DFT results

According to PBEsol, monoclinic GaAlIn2S4 (space group C2, no. 5) has a length of lattice vector a of 10.72 Å, a b of 5.864 Å, a c-axis length of 7.071 Å, a theoretical density of 3.657 g/cm3, an average nearest-neighbor distance of 2.435 Å and an interaxial angle β in the conventional cell of 111.8 deg.
At the HSE06 level, Sr2FeTaO6 (space group Fm-3m) (remark: not the ground state) shows a length of lattice vector a of 7.946 Å, a theoretical density of 6.727 g/cm3 and an average nearest-neighbor distance of 2.142 Å.